Within r2SCAN+rVV10, an O dangling bond (backed by two Hf) with added H near the interface of amorphous HfO2 on monolayer WS2 (1.4 Å into the amorphous HfO2 from interface 2) (remark: one site in one model; a lower structure may be missing; not checked against measurements) is found to have a binding energy (positive if bound) relative to interstitial H 5.6 Å into the amorphous HfO2 (Fermi level at the VBM of monolayer WS2) of 0.80 eV, a binding energy (positive if bound) relative to interstitial H 5.6 Å into the amorphous HfO2 (Fermi level at mid-gap of monolayer WS2) of 0.80 eV and a binding energy (positive if bound) relative to interstitial H 5.6 Å into the amorphous HfO2 (Fermi level at the CBM of monolayer WS2) of 0.80 eV.